Simulation summary

| Formula | System | Functional | Remark | Result |
|---|---|---|---|---|
| Al-adatom (2 × 2) structure of the clean AlN(0001) surface | reaction H2O(g) → OH* + H* (dissociative adsorption; OH goes to the Al rest atom and H to the Al adatom) at an adatom and the nearest rest atom (bare Al and bare Al), cell area 1.00 nm² | RPBE//r2SCAN+rVV10 | not checked against measurements | energy change on reactant adsorption (adsorbed minus separated) -1.19 eV; relative energy of the product (non-interacting reactants taken as zero) -2.01 eV |
| a-SiO2 surface at a coverage of 4.1 F nm⁻² | etch step (*O)SiF3 + CF4(g) → *OCF3 + SiF4(g) (CF4 breaking the last Si-O back bond; once the site has reacted with 1 HF), reacting Si initially has nearest neighbors F at 1.56, 1.57 and 1.57 Å and O at 1.61 Å and loses its bond to the one at 1.61 Å, 1.45 nm² cell | r2SCAN+rVV10 | not checked against measurements; one patch of a glass that a learned potential made; one site of one small amorphous model; the surface is metastable, as it has a lower form | energy change on adsorption of the intact reactant (negative if bound) -0.21 eV; ΣE(isolated products) − ΣE(isolated reactants) -0.02 eV; final-state energy relative to the separated reactants (products still adsorbed) -0.40 eV; energy required to desorb the volatile reaction product 0.38 eV |
| α-Al2O3(0001) slab with a fluorinated surface holding 15.3 F per nm² | ligand transfer F* + Hhfac → hfac* + HF, which hands hfac to a top Al atom (originally bonded to 3 O and 3 F), 1.37 nm² supercell | r2SCAN+rVV10 | not checked against measurements | energy of adsorption before the reaction step (negative if bound) -0.53 eV; reaction energy from the separated reactants to the separated products, in the surface's lowest form found 1.67 eV |
| clean Pd(111) surface | etch step NF3(g) → F (on 3 Pd) + NF2 (on 1 Pd) (NF3 breaking its N-F bond), 1.05 nm² supercell | rev-vdW-DF2//r2SCAN+rVV10 | not checked against measurements; its electronic state is in doubt | energy of adsorption before the reaction step (negative if bound) -0.23 eV; energy change from the separated reactants to the product -1.47 eV |
| Si(110) with all other surface sites terminated by H | reaction SiH2Br2(g) → SiH2Br* + Br* (dissociative adsorption) at two bonded surface atoms (bare Si and bare Si), cell area 1.25 nm² | RPBE//r2SCAN+rVV10 | not checked against measurements | energy change on reactant adsorption (adsorbed minus separated) 0.19 eV; relative energy of the product (non-interacting reactants taken as zero) -1.47 eV |
| bare monoclinic WO3(001) | ligand transfer O* + SOCl2 → O-SOCl* + Cl*, which hands Cl to a top W atom (originally bonded to 5 O), 1.08 nm² cell | HSE06-D3(BJ)//r2SCAN+rVV10 | not checked against measurements | energy of adsorption before the reaction step (negative if bound) -0.90 eV; E_rxn at the lowest-energy site found, separated reactants → product -0.69 eV |
| clean Ru(10-10) surface | etch step CCl4(g) → CCl (on 3 Ru) + 3 Cl (each on 2 Ru) (CCl4 breaking its C-Cl bond), 0.92 nm² supercell | r2SCAN+rVV10 | not checked against measurements; r2SCAN+rVV10's magnetism here may be an artefact | energy of adsorption before the reaction step (negative if bound) -1.54 eV |
| bare MgO(100) | reaction SiMe3(NMe2) → SiMe3* + NMe2* (dissociative adsorption), 1.41 nm² cell | rev-vdW-DF2//r2SCAN+rVV10 | not checked against measurements | energy of adsorption before reaction, with negative values for bound states -0.65 eV; energy change on going from the separated reactants to the product 0.53 eV |
| H-covered Si(001)-2×1 | reaction Si3H8(g) + H* → SiH3* + Si2H6(g) (exchange with a surface group; the molecule's Si atom gives one of its own H atoms to the leaving group, and takes the surface's) at a surface Ge atom next to Ge, 2.36 nm² cell | ωB97M-V//r2SCAN+rVV10 with a CCSD(T) cluster correction | not checked against measurements | energy of adsorption before reaction, with negative values for bound states -0.61 eV; energy change on going from the separated reactants to the separated products -0.42 eV; reaction energy excluding product desorption (separated reactants to adsorbed products) -0.75 eV; E_des (product) 0.34 eV |
| clean Si(001) 2×1 | reaction AsH3(g) → AsH2* + H* (dissociative adsorption; AsH2 goes to the Si atom and H to the Sb atom) at the two atoms of one dimer (bare Si and bare Sb), 2.36 nm² supercell | HSE06-D3(BJ)//r2SCAN+rVV10 | not checked against measurements; its electronic state is in doubt; the adsorbed state is at another site | energy of adsorption before reaction, with negative values for bound states -1.16 eV |
| Cl-covered Ge(110) | reaction SiCl2(g) + Cl* → SiCl3* (insertion in a surface bond) at a surface Ge atom, 1.36 nm² cell | ωB97M-V//r2SCAN+rVV10 with a CCSD(T) cluster correction | not checked against measurements; includes the strain of a crowded layer | energy of adsorption before reaction, with negative values for bound states -0.39 eV; energy change on going from the separated reactants to the product -1.67 eV |
| bare Si(001)-2×1 surface with one C atom buried just below the reaction site | reaction BH3(g) → BH2* + H* (dissociative adsorption) at the two atoms of one dimer (bare Si and bare Si), 2.36 nm² supercell | RPBE//r2SCAN+rVV10 | not checked against measurements | energy of adsorption before reaction, with negative values for bound states -1.80 eV; energy change on going from the separated reactants to the product -1.76 eV |
| LaF3 (0001) | ligand transfer F* + AlCl(CH3)2 → Cl* + AlF(CH3)2, which hands Cl to a top La atom (originally bonded to 9 F), 1.33 nm² supercell | RPBE//r2SCAN+rVV10 | not checked against measurements | energy of adsorption before the reaction step (negative if bound) -0.64 eV; energy change of reaction, separated reactants to products after desorption -0.15 eV; E(adsorbed products) − E(separated reactants) -1.05 eV; reaction energy of the product desorption step 0.90 eV |
| adsorbate-free wurtzite-type ZnO(10-10) | etch step COF2(g) → COF (on 1 O and 1 Zn) + F (on 2 Zn) (COF2 breaking its C-F bond), cell area 1.34 nm² | HSE06-D3(BJ)//r2SCAN+rVV10 | not checked against measurements; the path starts from an adduct | energy change on adsorption of the intact reactant (negative if bound) -1.41 eV |
| OH-covered m-HfO2(001) with 7.6 nm⁻² bridge-bonded OH | etch step HCl(g) → Cl (on 1 Hf) + H (on 1 O) (HCl splitting its H-Cl bond, starting over Hf and O), 1.06 nm² supercell | rev-vdW-DF2//r2SCAN+rVV10 | not checked against measurements | energy of adsorption before the reaction step (negative if bound) -0.34 eV; energy change from the separated reactants to the product -1.35 eV |
| bare rutile-phase TiO2(110) slab | ligand transfer O* + NbF5 → O-NbF4* + F*, which hands F to a top Ti atom (originally bonded to 5 O), 1.15 nm² supercell | HSE06-D3(BJ)//r2SCAN+rVV10 | not checked against measurements; sensitive to the slab's thickness | energy of adsorption before the reaction step (negative if bound) -1.96 eV; energy change from the separated reactants to the product -2.09 eV; E_rxn at the lowest-energy site found, separated reactants → product -2.89 eV |